Task: estimate the GGA-PBEsol result for a W(110)/a-SiO₂/W(110) stack with 1.8 × 10¹⁴ cm⁻² of additional O (interface no. 1) (remark: one small model of the interface; the same calculation in HSE06 failed its lab check).
Answer: ΦBn = EC(oxide) − EF(metal) 2.14 eV